HSE predicts that cubic ordered Si0.75Sn0.25 (Pm-3m) (remark: doubtful) has a density of states within about 0.2 eV of the Fermi energy of 0.388 states/eV per atom. LDA predicts that tetragonal TaNi6In (P4/mmm) has a density of states within about 0.2 eV of the Fermi energy of 0.164 states/eV per atom. AM05 gives tetragonal CaRu2SiP (I4mm) (cell parameters taken from SrRu2SiP) a density of states within about 0.2 eV of the Fermi energy of 0.509 states/eV per atom. r²SCAN predicts that tetragonal PbGeTe4 (I422) has a density of states within about 0.2 eV of the Fermi energy of 0.129 states/eV per atom. r²SCAN predicts that monoclinic K6Hg3O (C2/m) has a density of states within about 0.2 eV of the Fermi energy of 0.540 states/eV per atom. HSE gives Hf2Ta2CN (Cmmm) a density of states within about 0.2 eV of the Fermi energy of 0.331 states/eV per atom. rVV10 predicts that trigonal VWSe3Te (P3m1) (cell parameters taken from NbWSe3Te) has a density of states within about 0.2 eV of the Fermi energy of 0.182 states/eV per atom, a spin polarization near the Fermi level of -56.38 % and a maximum local spin moment of 0.895 μ_B. GGA-PBEsol predicts that tetragonal Hf2Ge (I4/mcm) has a density of states within about 0.2 eV of the Fermi energy of 0.389 states/eV per atom. GGA-PBEsol predicts that orthorhombic Pt2InZn (Pmmm) has a density of states within about 0.2 eV of the Fermi energy of 0.254 states/eV per atom, a shear modulus (VRH average) of 50.56 GPa, a VRH Young's modulus of 139.0 GPa, a Drude plasma energy ħω_p averaged over directions of 6.780 eV, a product of resistivity and electron mean free path, averaged over directions of 12.19 10⁻¹⁶ Ω m² and a Poisson's ratio (Voigt–Reuss–Hill average) of 0.375. r2SCAN+SOC predicts that cubic ScAgCuIn (F-43m) (+2% equibiaxial strain in (001), other strain components zero) has a density of states within about 0.2 eV of the Fermi energy of 0.372 states/eV per atom, a ⟨v_F⟩ of 6.141 10⁵ m/s, an energy difference ΔE with respect to the unstrained lattice of 8.859 meV atom⁻¹ and a mean in-plane stress (negative in compression) of 3.813 GPa. WC predicts that Pt2CuIn (I4/mmm) has a density of states within about 0.2 eV of the Fermi energy of 0.282 states/eV per atom and a ⟨v_F⟩ of 9.453 10⁵ m/s. r²SCAN gives RuNi3Ge2 (P4mm) a density of states within about 0.2 eV of the Fermi energy of 0.796 states/eV per atom, a Drude plasma energy ħω_p averaged over directions of 2.744 eV, a Drude plasma frequency for light polarized in the basal plane of 2.754 eV, an intraband plasma energy for polarisation parallel to the c axis of 2.723 eV, a product of resistivity and electron mean free path, averaged over directions of 16.34 10⁻¹⁶ Ω m² and a ρ_0λ within the basal plane of 15.51 10⁻¹⁶ Ω m². HSE predicts that MoPt2-type VNi2 (+1.6% equibiaxial strain in (010), other strain components zero) has a density of states within about 0.2 eV of the Fermi energy of 0.631 states/eV per atom, a ⟨v_F⟩ of 4.808 10⁵ m/s, an energy difference ΔE with respect to the unstrained lattice of 8.308 meV atom⁻¹ and a mean in-plane stress (negative in compression) of 7.265 GPa. GGA-PBEsol gives YGa2Si2 (C2/m) a density of states within about 0.2 eV of the Fermi energy of 0.434 states/eV per atom, a Drude plasma energy ħω_p averaged over directions of 6.116 eV and a product of resistivity and electron mean free path, averaged over directions of 10.64 10⁻¹⁶ Ω m². rev-vdW-DF2 gives Pd5SnSe2 (I4/mmm) (-3% biaxial strain in the (001) plane) a density of states within about 0.2 eV of the Fermi energy of 0.350 states/eV per atom. LDA gives L12 YTl3 a density of states within about 0.2 eV of the Fermi energy of 0.483 states/eV per atom and a ⟨v_F⟩ of 7.061 10⁵ m/s. r²SCAN predicts that IrCuAl2 (Cmme) has a density of states within about 0.2 eV of the Fermi energy of 0.074 states/eV per atom. rev-vdW-DF2 gives tetragonal AlTlBi2 (I-42d) a density of states within about 0.2 eV of the Fermi energy of 0.123 states/eV per atom. GGA-PBEsol predicts that BaZn2Sb (P4mm) has a density of states within about 0.2 eV of the Fermi energy of 0.534 states/eV per atom, a ⟨v_F⟩ of 4.098 10⁵ m/s, a Drude plasma energy ħω_p averaged over directions of 3.237 eV, a Drude plasma frequency for light polarized in the basal plane of 3.229 eV, an intraband plasma energy for polarisation parallel to the c axis of 3.253 eV and a product of resistivity and electron mean free path, averaged over directions of 23.17 10⁻¹⁶ Ω m². MVS gives hexagonal Ga2Sb (P63/mmc) (uniaxial [0001] strain of +2.4%) a density of states within about 0.2 eV of the Fermi energy of 0.343 states/eV per atom. MS2 gives cubic Nb2WAl (Fm-3m) a density of states within about 0.2 eV of the Fermi energy of 1.098 states/eV per atom and a ⟨v_F⟩ of 2.767 10⁵ m/s. GGA-PBEsol predicts that tetragonal Zr2Al3 (P4/m) has a density of states within about 0.2 eV of the Fermi energy of 0.517 states/eV per atom. GGA-PBEsol predicts that AuCuS (Cmcm) (on the lattice of AgCuS) has a density of states within about 0.2 eV of the Fermi energy of 0.076 states/eV per atom. MS1 predicts that Nb3HfCN3 (P4mm) has a density of states within about 0.2 eV of the Fermi energy of 0.409 states/eV per atom.